Calculated properties

the RP-type layered perovskite Sr5Ti4O13 (stress-free, space group Ccce) was studied in r2SCAN+rVV10 (remark: not checked against measurements), where its Ti-site ECoN equals 6, its Δr_max(Ti) from the ideal site equals 0.05 angstrom and its Δr_max(O) from the ideal site equals 0.10 angstrom.

antipolar orthorhombic (Pbca) HfO2 with Ti on 6.25% of the cation sites (clamped to the polar phase's (111) plane at +1% biaxial strain, in its own lowest orientation, one quasi-random Hf30Ti2O64 cell) was studied in r2SCAN+rVV10, where its effective coordination of Ti atoms equals 6.3, its mean bond length of titanium atoms equals 2.050 angstrom, its effective coordination of Hf atoms equals 6.8, its mean bond length of hafnium atoms equals 2.141 angstrom, its effective coordination of O atoms equals 3.4 and its mean bond length of oxygen atoms equals 2.132 angstrom.

polar orthorhombic (Pca21) Hf0.5Zr0.5O2 with Ti on 6.25% of the cation sites (clamped to the polar phase's (111) plane at +2% biaxial strain, in its own lowest orientation, one quasi-random Hf15Zr15Ti2O64 cell) was studied in r2SCAN+rVV10, where its effective coordination of Ti atoms equals 5.5, its mean bond length of titanium atoms equals 1.985 angstrom, its effective coordination of Hf atoms equals 6.5, its mean bond length of hafnium atoms equals 2.133 angstrom, its effective coordination of Zr atoms equals 6.6 and its mean bond length of zirconium atoms equals 2.149 angstrom.

Within r2SCAN+rVV10, a TiO2/HfO2 superlattice (rutile phase, (100) stacking) (1 and 1 cation planes in turn, stress-free, space group Cmm2) (remark: not checked against measurements) is found to have a Ti-site ECoN of 5.1, a Δr_max(Ti) from the ideal site of 0.21 angstrom and a Δr_max(O) from the ideal site of 0.07 angstrom.

tetragonal (P42/nmc) Hf0.5Zr0.5O2 with Ti on 9.38% of the cation sites (stress-free, one quasi-random Zr15Hf14Ti3O64 cell) was studied in r2SCAN+rVV10, where its effective coordination of Ti atoms equals 4.5, its mean bond length of titanium atoms equals 1.901 angstrom, its effective coordination of Hf atoms equals 6.3, its mean bond length of hafnium atoms equals 2.119 angstrom, its effective coordination of Zr atoms equals 6.6 and its mean bond length of zirconium atoms equals 2.146 angstrom.

Within r2SCAN+rVV10, the RP-type layered perovskite Ca2TiO4 ((001) layer biaxially strained by +2%, P42/ncm space group) (remark: not checked against measurements) is found to have a Ti-site ECoN of 6, a Δr_max(Ti) from the ideal site of 0.00 angstrom and a Δr_max(O) from the ideal site of 0.40 angstrom.

Al-substituted rutile TiO2 (8-f.u. supercell, 2 Al_Ti, 1 oxygen vacancy) (most stable configuration found, (101)-oriented film pseudomorphic on SnO2, P1 symmetry) was studied in r2SCAN+rVV10 (remark: not checked against measurements), where its Ti-site ECoN equals 4.9, its Δr_max(Ti) from the ideal site equals 0.49 angstrom and its Δr_max(O) from the ideal site equals 0.29 angstrom.

the tetragonal polymorph of ZrO2 (P42/nmc) with titanium replacing 6.25% of the host cations (film constrained in plane to the (001) net of the polar phase, biaxially strained by -3%, own lowest-energy orientation, alloy modeled by one Zr30Ti2O64 SQS) was studied in r2SCAN+rVV10, where its effective coordination of Ti atoms equals 4.3, its mean bond length of titanium atoms equals 1.883 angstrom, its effective coordination of Zr atoms equals 6.4, its mean bond length of zirconium atoms equals 2.127 angstrom, its effective coordination of O atoms equals 3.1 and its mean bond length of oxygen atoms equals 2.108 angstrom.

m-Hf0.5Zr0.5O2 (space group P21/c) with substitutional La at 12.5% and Ti at 6.25% of cation sites plus charge-compensating vacancies at 3.12% of O sites (stress-free, Hf13Zr13La4Ti2O62 SQS supercell, one configuration) was studied in r2SCAN+rVV10, where its effective coordination of Ti atoms equals 5.3, its mean bond length of titanium atoms equals 1.969 angstrom, its effective coordination of O atoms equals 3.2 and its mean bond length of oxygen atoms equals 2.129 angstrom.

Within r2SCAN+rVV10, perovskite SrTiO3 with 1 Y for Ti and 1 Ta for Ti in 8 formula units (lowest arrangement found, stress-free, space group P1) (remark: not checked against measurements) is found to have a Ti-site ECoN of 5.4, a Δr_max(Ti) from the ideal site of 0.20 angstrom, an avg. bond distance for Ta of 1.974 angstrom, a shortest bond distance involving tantalum of 1.915 angstrom, a Ta-site ECoN of 5.8 and a Δr_max(Ta) from the ideal site of 0.08 angstrom.

the perovskite compound BaTiO3 (-1% biaxially strained (001) film, Cm structure) was studied in r2SCAN+rVV10 (remark: not checked against measurements; functionals give different space groups), where its Ti-site ECoN equals 5.2, its Δr_max(Ti) from the ideal site equals 0.18 angstrom and its Δr_max(O) from the ideal site equals 0.04 angstrom.

Within r2SCAN+rVV10, the tetragonal polymorph of ZrO2 (P42/nmc) with titanium replacing 9.38% of the host cations (stress-free, Zr29Ti3O64 SQS supercell, one configuration) is found to have an effective coordination of Ti atoms of 4.3, a mean bond length of titanium atoms of 1.886 angstrom, an effective coordination of Zr atoms of 6.5, a mean bond length of zirconium atoms of 2.145 angstrom, an effective coordination of O atoms of 3.1 and a mean bond length of oxygen atoms of 2.114 angstrom.

Within r2SCAN+rVV10, polar o-ZrO2 with 3.12% of the cations replaced by Ti (stress-free, Zr31TiO64 SQS supercell, one configuration) is found to have an effective coordination of Ti atoms of 5.8, a mean bond length of titanium atoms of 2.014 angstrom, an effective coordination of Zr atoms of 6.7, a mean bond length of zirconium atoms of 2.145 angstrom, an effective coordination of O atoms of 3.4 and a mean bond length of oxygen atoms of 2.139 angstrom.

rutile TiO2 with 2 Al for Ti and 1 O vacancy in 16 formula units (lowest arrangement found, (110) film at 0% biaxial strain, space group Fmm2) was studied in r2SCAN+rVV10 (remark: not checked against measurements; for one orientation of the dopants), where its Ti-site ECoN equals 5.6, its Δr_max(Ti) from the ideal site equals 0.39 angstrom and its Δr_max(O) from the ideal site equals 0.18 angstrom.

Within r2SCAN+rVV10, the perovskite compound CaTiO3 ((110) layer biaxially strained by 0%, P-1 space group) (remark: not checked against measurements) is found to have a Ti-site ECoN of 6, a Δr_max(Ti) from the ideal site of 0.00 angstrom and a Δr_max(O) from the ideal site of 0.44 angstrom.

Within r2SCAN+rVV10, BaTiO3 perovskite containing 1 barium vacancy and 1 oxygen vacancy per 8 formula units (minimum-energy configuration among those examined, no residual stress, sp. gr. Cm) (remark: not checked against measurements) is found to have a Ti-site ECoN of 4.8, a Δr_max(Ti) from the ideal site of 0.27 angstrom and a Δr_max(O) from the ideal site of 0.23 angstrom.

Within r2SCAN+rVV10, Ga-substituted perovskite SrTiO3 (1 Ga_Ti + 1 H_i per 4 f.u.) (lowest in energy of the configurations tested, no applied stress, space group Pm) (remark: not checked against measurements) is found to have a Ti-site ECoN of 5.7, a Δr_max(Ti) from the ideal site of 0.21 angstrom, an avg. bond distance for Ga of 1.990 angstrom, a shortest bond distance involving gallium of 1.935 angstrom, a Ga-site ECoN of 5.9 and a Δr_max(Ga) from the ideal site of 0.10 angstrom.

a perovskite cell of 8 BaTiO3 units with 4 of its titanium atoms replaced by tin (one quasi-random cell, stress-free, space group Cc) was studied in r2SCAN+rVV10 (remark: not checked against measurements), where its Ti-site ECoN equals 5.2, its Δr_max(Ti) from the ideal site equals 0.16 angstrom, its avg. bond distance for Sn equals 2.058 angstrom, its shortest bond distance involving tin equals 2.027 angstrom, its Sn-site ECoN equals 6 and its Δr_max(Sn) from the ideal site equals 0.03 angstrom.

the RP-type layered perovskite Sr4Ti3O10 ((001) film at +3% biaxial strain, space group Aea2) was studied in r2SCAN+rVV10 (remark: not checked against measurements; the Ruddlesden-Popper cell can't hold tilts that may lower it), where its Ti-site ECoN equals 5.4, its Δr_max(Ti) from the ideal site equals 0.18 angstrom and its Δr_max(O) from the ideal site equals 0.13 angstrom.

Within r2SCAN+rVV10, rutile TiO2 with 2 Al for Ti and 1 O vacancy in 16 formula units (lowest arrangement found, (101) film clamped to the lattice of SnO2, space group P1) (remark: not checked against measurements; the rutile cell can't hold a distortion that may lower it; for one orientation of the dopants) is found to have a Ti-site ECoN of 5.1, a Δr_max(Ti) from the ideal site of 0.45 angstrom and a Δr_max(O) from the ideal site of 0.17 angstrom.

Ce-doped anatase TiO2 (4 Ce replacing Ti per 8 f.u.) (SG P21, 1 SQS cell, unstressed) was studied in r2SCAN+rVV10 (remark: not checked against measurements; the anatase cell is probably only metastable; the anatase cell is partly reconstructed), where its Ti-site ECoN equals 4.9, its Δr_max(Ti) from the ideal site equals 0.73 angstrom and its Δr_max(O) from the ideal site equals 0.79 angstrom.

Within r2SCAN+rVV10, perovskite CaTiO3 with 2 interstitial H and 1 Ca vacancy in 8 formula units (lowest arrangement found, stress-free, space group P1) (remark: not checked against measurements) is found to have a Ti-site ECoN of 5.6, a Δr_max(Ti) from the ideal site of 0.18 angstrom, a Δr_max(O) from the ideal site of 0.58 angstrom, an avg. bond distance for H of 0.969 angstrom, a shortest bond distance involving hydrogen of 0.968 angstrom and a H-site ECoN of 1.

Within r2SCAN+rVV10, polar o-HfO2 with 12.5% of the cations replaced by Ti ((111) film, +2% biaxial strain, one Hf28Ti4O64 SQS) is found to have an effective coordination of Ti atoms of 5.5, a mean bond length of titanium atoms of 1.983 angstrom, an effective coordination of Hf atoms of 6.5, a mean bond length of hafnium atoms of 2.127 angstrom, an effective coordination of O atoms of 3.2 and a mean bond length of oxygen atoms of 2.106 angstrom.

SrTiO3 (perovskite, 8 f.u. cell, 1 Al in place of Ti, 1 F in place of O) (most stable configuration found, fully relaxed cell, P1 symmetry) was studied in r2SCAN+rVV10 (remark: not checked against measurements; its symmetry isn't settled), where its Ti-site ECoN equals 5.9, its Δr_max(Ti) from the ideal site equals 0.18 angstrom, its avg. bond distance for Al equals 1.907 angstrom, its shortest bond distance involving aluminum equals 1.868 angstrom, its Al-site ECoN equals 6 and its Δr_max(Al) from the ideal site equals 0.05 angstrom.